Calculated properties

Task: estimate the transition-state theory on r2SCAN+rVV10 result for the reaction Hf(NMe2)4 → C8H23HfN4* + H* (by C-H scission; Hf(NMe2)4 = tetrakis(dimethylamido)hafnium) at a full inhibitor layer of methanethiol (bound by MeSH → CH3S* + ½ H2; 8.1 per nm²) on bare W(110) surface (1.48 nm² supercell, gas pressure 10 Pa) (remark: not checked against measurements; a product has no bond to the surface, and might desorb; with estimated vibrations).
Answer: log10(k_−1/s⁻¹) for the reverse step at 250 °C -3.0

Task: estimate the transition-state theory on rev-vdW-DF2//r2SCAN+rVV10 result for the reaction Hf(NO3)4 → HfN4O12* (with its ring open) at a full inhibitor layer of butanethiol (bound by BuSH → C4H9S* + ½ H2; 6.1 per nm²), less one molecule per cell, on bare Cu(111) surface (1.48 nm² supercell, gas pressure 10 Pa) (remark: not checked against measurements; from a constrained structure, not a true saddle; the inhibitors move aside, over an unknown barrier; the top may be a constrained point on the way into the layer; with estimated vibrations).
Answer: log10(k_−1/s⁻¹) for the reverse step at 250 °C -4.7 and log10 γ (γ = reaction probability per collision) at 250 °C -20.3

Task: estimate the transition-state theory on optB88-vdW//r2SCAN+rVV10 result for the reaction Hf(MeCp)2Me(OMe) → C14H19HfO* + H* (by C-H scission; Hf(MeCp)2Me(OMe) = methoxo(methyl)bis(methylcyclopentadienyl)hafnium) at a full inhibitor layer of 3-hexyne (bound by hexyne → C6H9* + ½ H2; 3.2 per nm²) on bare Ru(0001) surface (1.57 nm² supercell, gas pressure 10 Pa) (remark: not checked against measurements; a product has no bond to the surface, and might desorb; with estimated vibrations).
Answer: log10(k_−1/s⁻¹) for the reverse step at 250 °C 4.3

Task: estimate the transition-state theory on optB88-vdW//r2SCAN+rVV10 result for the reaction Ru(tmm)(CO)3 → Ru(tmm)(CO)2* + CO* (Ru(tmm)(CO)3 = tricarbonyl(trimethylenemethane)ruthenium) at a full inhibitor layer of butanal (bound by butanal → C4H7O* + ½ H2; 5.6 per nm²) on TiN (100), bare (1.78 nm² supercell, gas pressure 10 Pa) (remark: not checked against measurements; a higher saddle may lie on the way; from a constrained structure, not a true saddle; the inhibitors move aside, over an unknown barrier; with estimated vibrations).
Answer: log10(k_−1/s⁻¹) for the reverse step at 250 °C 0.6